Compound	Space group	System	Method	Result	measured
CuAgPO3	Pc, #7	-	HSE12s+SOC	calculated smallest direct gap 2.448 eV; hole mass (harmonic mean over directions) 1.650 m_e	-
cadmium(II) telluride (CdTe)	P-3m1, #164	-	r2SCAN+D3(BJ)	calculated smallest direct gap 1.180 eV	CdTe (F-43m): band gap = 1.47 eV (direct)
C7H3ClN2O2	P-1, #2	6 GPa	DSH	calculated smallest direct gap 4.431 eV	-
KBiZr2O6	R3, #146	-	LDA+U	calculated smallest direct gap 3.296 eV	-
C3H6O	P21/c, #14	-	r2SCAN+D3(BJ)	calculated smallest direct gap 3.950 eV	-
C3ClBrTe3	P21/c, #14	4 GPa	HSE06+D3	calculated smallest direct gap 1.680 eV	-
SrAl2HfO6	R32, #155	-	mBJ	calculated smallest direct gap 5.182 eV	-
MgGaF5	C2/c	-1.2% biaxial strain in the (100) plane	evGW0@r2SCAN	calculated smallest direct gap 10.66 eV	-
Cs4Ag2AsSb	Amm2, #38	-	HSE06	calculated smallest direct gap 1.633 eV; hole mass (harmonic mean over directions) 1.344 m_e	-
titanium orthosilicate (TiSiO4)	I41/a, #88	-	HSE06	calculated smallest direct gap 4.215 eV	-
C4H9NO2Se	P-1, #2	under uniaxial strain of +1% in the [010] direction, other dimensions fixed	DD-r2SCANH	calculated smallest direct gap 6.966 eV	-
GeSiO3	P2/c, #13	in the SnSiO3 lattice	DD-RSH-CAM	calculated smallest direct gap 5.778 eV	-